Simulation summary

## Cl$_3$RbSr (Pnma), (100) face, t$_{film}$ = 7.9 Å
HISS results
remark: doubtful: it includes the strain energy of another functional's geometry
surface energy: 0.26 J/m²

## HfO$_6$V$_2$ (C2/m), (110) face, t$_{film}$ = 6.5 Å
DFT-HSE06 results
surface energy: 0.63 J/m²

## CdSnO3 (R3c), (11-20) surface, 8.3 Å film
HISS+SOC results
remark: doubtful: it includes the strain energy of another functional's geometry
surface energy: 1.36 J/m²

## K2NiF4-type Ca2SiO4 (I4/mmm), (001) surface, 11.6 Å film
rigid-ion Morse (force field) results
surface energy: 0.98 J/m²

## Co$_2$CuTi$_3$ (P-3m1), (10-10) face, t$_{film}$ = 3.6 Å
SevenNet-l3i5 (machine-learned potential) results
surface energy: 1.95 J/m²

## Ca2Ni (Cmcm), (001) surface, 7.9 Å film
DFT-PBEsol results
surface energy: 0.74 J/m²

## NiScTi (P-62m), (10-10) face, t$_{film}$ = 14.5 Å
DFT-PBEsol results
surface energy: 2.16 J/m²

## In$_4$NiPt$_2$ (R-3m), (10-11) face, t$_{film}$ = 10.9 Å
DFT (LDA) results
remark: doubtful: it includes the strain energy of another functional's geometry
surface energy: 1.05 J/m²

## GeNi$_2$SbZr$_2$ (I-42d), (110) face, t$_{film}$ = 6.3 Å
HISS results
remark: doubtful: it includes the strain energy of another functional's geometry
surface energy: 1.79 J/m²

## Ge$_4$IrRh (I4$_1$/amd), (100) face, t$_{film}$ = 8.3 Å
DFT (LDA) results
remark: doubtful: it includes the strain energy of another functional's geometry
surface energy: 1.35 J/m²

## AlGeO$_3$ (P-31m), (10-10) face, t$_{film}$ = 8.4 Å
MS-PBEl results
remark: doubtful: it includes the strain energy of another functional's geometry
surface energy: 1.24 J/m²

## Ag2Cu2In (R-3m), (11-20) surface, 10.1 Å film
DFT-HSE06 results
remark: doubtful: it includes the strain energy of another functional's geometry
surface energy: 0.54 J/m²

## SrCuZnGe2 (P4/nmm), (100) surface, 4.3 Å film
DFT-r2SCAN results
surface energy: 0.83 J/m²

## orthorhombic yttrium indium oxide, (100) face, t$_{film}$ = 11.6 Å
MS0 results
remark: doubtful: it includes the strain energy of another functional's geometry
surface energy: 1.28 J/m²

## Rh2Pt (P-3m1), (0001) surface, 6.6 Å film
TM results
surface energy: 2.84 J/m²

## AgMg$_6$Rh (I4/mmm), (100) face, t$_{film}$ = 4.6 Å
DFT-HSE06 results
remark: doubtful: it includes the strain energy of another functional's geometry
surface energy: 0.91 J/m²

## Co$_2$NiPt$_6$ (Fmmm), (010) face, t$_{film}$ = 5.6 Å
MACE-MPA-0 (machine-learned potential) results
surface energy: 1.61 J/m²

## ordered Cd$_{0.5}$Zn$_{0.5}$S (I-42d), (110) face, t$_{film}$ = 6.0 Å
MACE-MPA-0 (machine-learned potential) results
surface energy: 0.41 J/m²

## CaMnF6 (C2/m), (100) surface, 3.9 Å film
optPBE-vdW results
remark: doubtful: it includes the strain energy of another functional's geometry
surface energy: 0.45 J/m²

## ThCr2Si2-type GdIr$_2$Si$_2$, (100) face, t$_{film}$ = 8.1 Å
DFT-HSE06 results
remark: not the ground state; doubtful: it includes the strain energy of another functional's geometry
surface energy: 2.29 J/m²

## Ag$_2$Au$_2$La (I4/mmm), (100) face, t$_{film}$ = 4.0 Å
HISS results
remark: doubtful: it includes the strain energy of another functional's geometry
surface energy: 1.03 J/m²

## Al$_5$Ir$_4$Ti (P4/mmm), (110) face, t$_{film}$ = 6.2 Å
DFT-r2SCAN results
surface energy: 2.16 J/m²

## Ca$_2$GeS$_4$ (Fddd), (001) face, t$_{film}$ = 11.3 Å
rMS-RPBEl results
remark: doubtful: it includes the strain energy of another functional's geometry
surface energy: 0.28 J/m²

## VMo4 (C2/m), (001) surface, 10.7 Å film
DFT-HSE06 results
remark: doubtful: it includes the strain energy of another functional's geometry
surface energy: 3.48 J/m²